Calculated properties

When an O atom (bonded to 2 In and 2 Zn at 1.89 to 2.29 Å) in amorphous multicomponent oxide with In, Ga and Zn cations in a mole ratio of 2:1:1 (quenched sample no. 5, free of defects) is calculated with r2SCAN with semicore states (remark: such values missed their lab check; a learned potential made the glass), the ¹⁷O NMR quadrupolar coupling parameter C_Q is 2.62 MHz.
When Mg-for-Zn substitution at the (10-10) 180° domain wall of wurtzite-structure ZnO (zigzag IDB* wall, defect charge q = 0, A$_{wall}$ = 101 Å² per defect, flat-wall switching path) is calculated with r2SCAN on r2SCAN+rVV10 geometries (remark: not checked against measurements), the migration barrier for the domain-wall step through the defect, easier direction is 1.492 eV, the barrier to the wall stepping through the defect in the less favorable direction is 1.505 eV, the overall barrier to wall passage through the defect, lower-barrier direction is 1.495 eV, the ΔE$_{barrier}$ for the DW to pass the defect, overall, harder direction is 1.505 eV and the E$_b$ of the pristine domain wall (same wall area) is 1.477 eV.
We ran DFT (r2SCAN) on F at the Σ11 (113)[1-10] symmetric tilt grain boundary in fcc Cu (Cu-site substitution, solute areal density 1.18 nm⁻²) and found that its closest F-Cu approach is 2.09 Å, its F solute Bader net charge is -0.76 e and its change in grain boundary normal expansion with respect to the clean boundary is -0.01 Å.
We ran CCSD(T)//PBE0-D3(BJ) on the gas-phase reaction Nb(OEt)5 → NbH(OEt)4 + MeCHO (remark: not checked against measurements) and found that its reaction enthalpy at 298 K is 187.6 kJ mol⁻¹.
We ran r2SCAN+rVV10 with HSE06 band edges on interstitial Ru in gamma-InSe (R3m) (in the growth that favours it most, with chemical potentials relative to the elements of 0 eV for Ru) (remark: a lower state may be missing; the defect may not keep this charge in a larger cell; not checked against measurements) and found that its formation energy E$_f$ of the defect with charge -2 for a Fermi level at the top of the valence band is 4.98 eV.
When a bilayer of WSSe (Se-W-S from the bottom) on MoSSe (S-Mo-Se from the bottom) in AbA BaB stacking (stacking order: bottom → top, anions: uppercase, in-plane lattices: strained to match) is calculated with rev-vdW-DF2 with spin-orbit coupling (remark: not checked against measurements), the VBM at K relative to the vacuum level above is -5.798 eV, the layer-resolved VBM weight (layer 1, numbered bottom to top) is 3 %, the layer-resolved VBM weight (layer 2, numbered bottom to top) is 97 %, the E$_C$ − E$_{vac}$,top at 0.55 of the Γ→K path is -4.687 eV, the wavefunction weight on layer 1 from the bottom at the conduction band edge E$_c$ is 62 % and the wavefunction weight on layer 2 from the bottom at the conduction band edge E$_c$ is 38 %.
We ran PBEsol (partly with r2SCAN force constants) + T-matrix and Boltzmann transport on interstitial Fe in α-gallium sesquioxide (1 × 10^20 defects per cm^3, each with charge +2 and 4 unpaired electrons, no scattering by free carriers, mean over crystal directions) (remark: the same calculation in r2SCAN missed its lab check on dopants that give free carriers; the defect's scattering is probably a little low; leaves out scattering by the defect's spin or reorientation) and found that its lattice thermal conductivity at 300 K with defect scattering from force-constant changes only (defect mass neglected) is 11.6 W/m-K.
We ran PBEsol on r2SCAN geometries on the 0.5 point of the 1/3[1-100] slip path on (0001) in random hcp Ru$_{0.833}$Ta$_{0.167}$ (solute atoms not allowed to segregate) (remark: not checked against measurements) and found that its generalised stacking-fault energy (GSFE) is 675 mJ/m².
We ran harmonic transition-state theory on rev-vdW-DF2 on CF$_3$(ads) → CF$_2$(ads) + F(ads) on the Mo(110) surface (remark: this method missed its lab check on barriers; further bonds break past the saddle) and found that its log10 of the forward rate constant in s⁻¹ at 200 °C is 12.3, its log10 of the forward rate constant in s⁻¹ at 300 °C is 12.5, its log10 of the forward rate constant in s⁻¹ at 400 °C is 12.6 and its log10 of the reverse rate constant in s⁻¹ at 300 °C, per site at unit coverages is 2.6.
We ran ωB97M-V/SMD//B3LYP-D4 with no outer waters and a literature proton hydration energy on the aqueous equilibrium [Zn(C6H6O7)(H2O)3] ⇌ [Zn(C6H5O7)(H2O)3]⁻ + H⁺ (ligand, in any protonation state: citrate) (remark: this method missed its lab check; the method's mean absolute error on like measurements is 4.1 log units) and found that its acidity constant pK_a at 25 °C is 1.5 and its standard molar Gibbs energy of reaction at 25 °C is 8.5 kJ mol⁻¹.
When the band of the antisymmetric deformation of CH3 bonded to N (mixed with the antisymmetric deformation of CH3 bonded to C; scissor of CH2 bonded to C and N; the higher in wavenumber of 2 such; 4 modes per cell) at the reacting site after the step Ge-H* + Hf(NEtMe)4 → Ge-Hf(NEtMe)3* + HNEtMe on H-terminated Ge(100)-(2×1) (one H per dimer atom) (supercell cross-section 1.3 nm²) is calculated with DFT (PBEsol) (remark: the product may have lower forms), the intensity-weighted band centre (harmonic) is 1436 cm-1.
When an O atom (bonded to 3 In and 1 Ga at 2.11 to 2.20 Å) in amorphous InGaO_x (In/Ga = 1/1) (quenched sample no. 2, free of defects) is calculated with LAK on r2SCAN geometries (remark: such values missed their lab check; a learned potential made the glass), the ¹⁷O NMR quadrupolar coupling parameter C_Q is -2.34 MHz.
We ran DFT (PBEsol) on brookite-phase TiO$_2$ with 1 zinc substituted for titanium and 1 oxygen vacancy for every 16 formula units (fully optimized lattice, most stable atomic arrangement found) (remark: the same calculation in r2SCAN+rVV10 missed its lab check; these methods wrongly put other TiO2 phases below rutile; the brookite cell's phonons weren't tested) and found that its relative phase energy E − E(rutile) is -28.7 meV per formula unit.
When an additional F atom in a-Mo$_2$C (1 cell, minimum-energy site, neighbor distances d(Mo) = 2.15, 2.16, 2.37 Å, excl. ZPE) is calculated with PBEsol on rescaled r2SCAN geometries (remark: not checked against measurements; a site's energy may be too low, if the glass itself settled; a most stable site has a host atom moved to another place, and a lower one may have been missed; a learned potential made the glass), the solution energy E$_s$ per dissolved atom at the energetically preferred site, from F$_2$ gas is -1.95 eV.
When a bilayer of α-In2Se3-type Ga2Se3 (fourfold side down) sliding from AbBcA BcCaB to AbBcA CaAbC stacking (bottom-up stacking notation, uppercase anions) is calculated with DFT-LDA (remark: not checked against measurements; rough, as the gap is nearly or fully closed; a change to the β form may be easier than sliding), the sliding barrier (out of AbBcA BcCaB stacking) is 22.00 meV per unit cell, the sliding barrier per area (out of AbBcA BcCaB stacking) is 1.821 meV/Å² and the sliding barrier (out of AbBcA CaAbC stacking) is 13.03 meV per unit cell.
We ran ωB97M-V without VV10//ωB97X-D3(BJ) on gaseous WH2Cl2 (name: dichlorodihydridotungsten) (remark: not checked against measurements) and found that its mean electronic polarisability at zero frequency is 10.9 Å³.
We ran hybrid DFT (HSE06) on a Sn dopant on a Zn site in zinc monoxide (remark: a less sure level; the host's gap may be too narrow) and found that its E(2+/1+) - E$_{VBM}$ is 2.29 eV and its E$_{CBM}$ - E(2+/1+) is 0.25 eV.
When c-[C(C(C)(CH$_2$))CH(O)CHC(C)CHCH]* → c-[C(C(C)(CH$_2$))CH(O)CC(C)CHCH]* + H* on Ru(0001) is calculated with r2SCAN+rVV10//rev-vdW-DF2 (remark: the same calculation in rev-vdW-DF2 missed its lab check), the activation energy from the adsorbed reactant is 1.49 eV.
We ran r2SCAN+rVV10 on Pbcn-phase HfO$_2$ with In and Ta substituting 6.25% and 6.25% of the cations, respectively (σ = 0, single SQS configuration, Hf$_{28}$In$_2$Ta$_2$O$_{64}$) (remark: not checked against measurements) and found that its short lattice constant of the pseudocubic cell is 4.891 Å, its intermediate pseudo-cubic cell parameter is 5.203 Å and its maximum pseudocubic lattice parameter is 5.720 Å.
When gaseous ZrCl3(OiPr)⁻ (doublet, anion of: trichloro(isopropoxo)zirconium) is calculated with ωB97X-D3(BJ), the shortest center-to-ligand Zr-Cl distance is 2.448 Å, the longest center-to-ligand Zr–Cl distance is 2.460 Å, the internuclear separation R(Zr–O) is 1.955 Å, the smallest angle between two Zr–Cl bonds at the same Zr atom is 96 deg, the largest angle subtended at Zr by two Cl atoms is 137 deg and the Cl-Zr-O bond angle (min.) is 96 deg.
We ran LAK on r2SCAN geometries on an O atom (bonded to 3 In; 3.80 Å from the defect) at an O vacancy (charge 0; the missing O was bonded to 3 In; nearest metals In at 2.0 Å, Zn at 2.2 Å, In at 2.4 Å, In at 2.5 Å and In at 2.9 Å) in amorphous In-Ga-Zn oxide (In:Ga:Zn = 5:1:3) (remark: such values missed their lab check; a learned potential made the glass; the structure isn't a minimum in HSE06; it may ionize in a larger cell) and found that its ¹⁷O NMR quadrupolar coupling parameter C_Q is 6.09 MHz.
When a Ga atom (bonded to 4 O at 1.84 to 1.87 Å) (the higher in coupling of 2 such) in amorphous multicomponent oxide with In, Ga and Zn cations in a mole ratio of 2:2:1 (quenched sample no. 8, free of defects) is calculated with DFT (r2SCAN) (remark: such values missed their lab check; a learned potential made the glass; the sign means little, as η is near 1), the ⁷¹Ga quadrupolar coupling constant C_Q is 12.2 MHz and the electric field gradient asymmetry parameter is 0.97.
When a Co dopant on a Hf site in baddeleyite-type hafnium(IV) oxide (charge 0, spin 5/2, about C1 symmetry, nucleus: O with 1 Co at 1.85 Å and 2 Hf at 2.09 to 2.16 Å, 1.85 Å from the atom with the most spin) is calculated with DD-PBE0 on HSE06 geometries (remark: a lower, rearranged state exists), the isotropic hyperfine parameter a for ¹⁷O is -17.5 MHz, the oxygen-17 anisotropic hyperfine constant b, defined by A∥ = a + 2b is 3.73 MHz, the nuclear quadrupole coupling constant of ¹⁷O is -1.85 MHz and the net unpaired spin inside the atomic Voronoi polyhedron is 0.323 electrons.
When a single In-for-Ti substitution 4.7 Å under the terminating Si plane of C54 TiSi$_2$(111) (lattice constants ordered a < b < c) is calculated with rev-vdW-DF2 (remark: this method missed its lab check on pure metals; the clean surface is partly reconstructed), the substitution energy of In for Ti (In referenced to gas-phase InH$_3$ minus 3/2 H$_2$, Ti to solid Ti) is 2.12 eV.
When In at the Cu(111)/β-Si$_3$N$_4$(0001) coincidence interface (one impurity atom per 0.50 nm², near-coincidence match of 9:1 surface cells, in-plane rotation 0°, misfit accommodated by straining Si$_3$N$_4$ -0.3% and -0.3%) is calculated with DFT (r2SCAN) (remark: not checked against measurements; an idealized interface, with no sites tried inside the Si3N4), the solute segregation energy to the lowest-energy site from a substitutional site in bulk Cu (negative if bound) is -0.41 eV.
We ran r2SCAN on HSE06 geometries on Mg on Si's site next to P on Si's site in α-quartz SiO2 (P3221) (charge 0, spin 1/2, about C1 symmetry, nucleus: Si with 4 O at 1.60 to 1.65 Å, 1.65 Å from the atom with the most spin) (remark: HSE06, which gave the structure, may spread the hole too far) and found that its net unpaired spin inside the atomic Voronoi polyhedron is -0.006 electrons.
We ran RPBE//rev-vdW-DF2 on the reaction N2* → 2 N* on Al/Ni-terminated NiAl(110) (remark: the reactant is unbound in this method, so this means little) and found that its activation energy from the adsorbed reactant is 2.43 eV.
We ran DFT (r2SCAN) on the C vacancy at the C core of the Lomer edge dislocation in carborundum (F-43m) (Burgers vector 1/2⟨110⟩, line along ⟨110⟩, glide plane (001), core structure: 5/7 ring, one defect per 12.3 Å of line) (remark: not checked against measurements; the crystal between the cell's cores is strongly sheared) and found that its (+2/+1) transition level above the bulk valence band maximum for the defect at the dislocation core is 0.98 eV, its (+1/0) transition level above the bulk valence band maximum for the defect at the dislocation core is 1.03 eV, its ε(+2/+1) − E$_{VBM}$ in the bulk is 1.31 eV and its ε(+1/0) − E$_{VBM}$ in the bulk is 1.53 eV.
We ran DFT (r2SCAN) on wurtzite AlN with Sc on 27.1% of the cation sites ((0001) film at 0% biaxial strain, one quasi-random Al35Sc13N48 cell, single domain) (remark: not checked against measurements) and found that its piezoelectric tensor element e33 is 2.16 C m⁻², its piezoelectric tensor element e31 is -0.69 C m⁻², its piezoelectric tensor element e15 is -0.25 C m⁻² and its effective e$_{31}$ of a clamped film is -1.83 C m⁻².
We ran DFT (r2SCAN) on an O atom (bonded to 1 Ga and 2 Zn; 2.91 Å from the defect) at an O vacancy holding one H (charge -1; as H on metal; the missing O was bonded to 3 Ga; nearest metals In at 1.6 Å, Zn at 1.7 Å, In at 2.6 Å, Ga at 2.7 Å and Zn at 3.9 Å) in amorphous multicomponent oxide with In, Ga and Zn cations in a mole ratio of 1:2:1 (remark: not checked against measurements; a learned potential made the glass; metals trap two of the electrons, and in HSE06 such forms are almost never as stable as charge +1; without the cell's charged background, about 0.2 eV higher per unit of positive charge; with the core hole its sign may differ) and found that its initial-state O 1s core-level binding energy shift relative to the O average in the defect-free film is -0.54 eV and its initial-state oxygen 1s core-electron binding energy minus that of the same atom without the defect is 0.01 eV.
We ran binary-encounter-Bethe (BEB) theory on Hartree-Fock orbitals with an ωB97M-V threshold on gaseous VOCl2 (name: dichlorooxovanadium) (remark: not checked against measurements; its ionization threshold is unsure; Hartree-Fock's electronic state may differ from DFT's) and found that its total cross section for ionization by electron impact at 12 eV is 0.101 Å², its total cross section for ionization by electron impact at 15 eV is 0.990 Å², its total cross section for ionization by electron impact at 20 eV is 3.31 Å², its total cross section for ionization by electron impact at 30 eV is 6.52 Å², its total cross section for ionization by electron impact at 50 eV is 9.26 Å² and its total cross section for ionization by electron impact at 70 eV is 9.94 Å².
We ran hybrid DFT (HSE06) on Si on Hf's site in HfSiO4 (I41/amd) (charge +1, spin 1/2, about C1 symmetry, nucleus: Si with 4 O at 1.57 to 1.67 Å, 1.67 Å from the atom with the most spin) (remark: a lower, rearranged state exists; the isotropic part lacks core polarization) and found that its smallest-magnitude principal value of the ²⁹Si hyperfine tensor is 27.0 MHz, its intermediate-magnitude principal value of the ²⁹Si hyperfine tensor is 29.3 MHz and its silicon-29 hyperfine interaction along the principal axis of strongest coupling is 29.9 MHz.